Computed values

1. Al3LaGe2 (P63/mmc, No. 194): HISS density of states within about 0.4 eV of the Fermi energy 0.307 states/eV per atom
2. CuMgCa (P31m, No. 157), iron replacing copper (Fe(Cu)) (next to 3 Ca and 6 Mg), 1 out of 18: GGA-PBEsol density of states within about 0.4 eV of the Fermi energy 0.639 states/eV per atom, spin polarization near E_F -5.70 %, total spin moment per cell 1.644 μB, largest on-site spin moment 2.245 μB
3. Ga9Cu2Ca3 (C2/m, No. 12): GGA-PBEsol density of states within about 0.4 eV of the Fermi energy 0.264 states/eV per atom
4. Zr4HF3 (I-42m, No. 121): DFT-LDA density of states within about 0.4 eV of the Fermi energy 0.628 states/eV per atom
5. CuAg2 (P4/mmm, No. 123), neutral silver on the copper site (Ag(Cu)), 24-site supercell: HLE17 density of states within about 0.4 eV of the Fermi energy 0.244 states/eV per atom
6. Ni8Ca (I4/mmm, No. 139), neutral nickel-site vacancy (V(Ni)) (next to 2 Ca and 10 Ni), 27-site supercell: GGA-PBEsol density of states within about 0.4 eV of the Fermi energy 1.536 states/eV per atom, spin polarization near E_F -54.79 %, total spin moment per cell 10.94 μB, largest on-site spin moment 0.588 μB
7. CoFeMn2N4 (I-4, No. 82), zinc replacing manganese (Zn(Mn)) (site 1 of 2), 1 out of 8: GGA-PBEsol density of states within about 0.4 eV of the Fermi energy 0.694 states/eV per atom
8. NpIr2 (Fd-3m), Hf substituting for Np, 1 in 8: HSE density of states within about 0.4 eV of the Fermi energy 0.645 states/eV per atom, spin polarization near E_F 13.77 %, total spin moment per cell 23.94 μB, largest on-site spin moment 3.559 μB